## Ge$_2$SiC (11$\bar{2}$0) surface (space group P3m1), d$_{slab}$ = 7.0 Å
r²SCAN results
electron affinity χ: 4.3 eV

## BiSbSTe2 (space group R3m)
PET-OMat-S+D3(BJ) (machine-learned potential) results
heat of formation: -0.3 eV/atom

## SrPtAs (11$\bar{2}$0) surface (space group P6$_3$/mmc), d$_{slab}$ = 10.7 Å
LDA results
remark: doubtful: it includes the strain energy of another functional's geometry
surface energy: 1.1 J m-2

## MgZn$_2$O$_3$ (010) surface (space group Imm2), d$_{slab}$ = 9.7 Å
GGA-PBE results
ionization potential (IP): 6.2 eV

## BAs (space group P3m1), sheet, 1 layer
GLLB-SC results
computed electronic band gap: 1.4 eV
experiment: bulk BAs (cubic, F-43m): band gap = 1.81 eV

## As2Se3, sheet
GGA-PBE results
length of lattice vector a: 3.773 Å
b-axis lattice constant: 9.727 Å
geometric thickness (center to center of the outermost atoms): 5.751 Å

## rhombohedral Bi2Se3 (space group R-3m), sheet, 2 layers
r²SCAN+D3(BJ) results
ionization potential (IP): 5.8 eV

## K$_2$BaSi$_4$ (space group Ima2)
GGA-PBE results
length of lattice vector a: 10.04 Å
b-axis lattice constant: 19.20 Å
length of lattice vector c: 8.971 Å

## Ta$_3$NbO$_{10}$ (space group Pm), neutral vacancy on the O sublattice (V$_{O}$) (site 2 of 10), cell size N$_{atoms}$ = 28
LDA results
remark: doubtful: the moment doesn't fit the electron count, so bands are partly filled on this k-mesh
total magnetization of the cell: 0.551 μ_B
largest local magnetic moment (spin contribution): 0.163 μ_B

## TaMoSe$_2$Te$_2$ (space group P3m1), Bi-on-Te substitution (Bi$_{Te}$) (next to 3 Mo), +1.2% equibiaxial strain parallel to (0001), Bi doping level 25%
r²SCAN results
remark: doubtful
density of states within about 0.4 eV of the Fermi energy: 0.572 states/eV per atom

## MgCdS2 (space group R3m), (11-20) surface, 8.1 Å film
r²SCAN results
ionization potential (IP): 6.5 eV

## SnSi3 (space group R3m), (11-20) surface, 8.1 Å film, hydrogen-capped
r²SCAN results
remark: doubtful: it includes the strain energy of another functional's geometry
surface energy referenced to the bulk and molecular H$_2$: 0.111 J m-2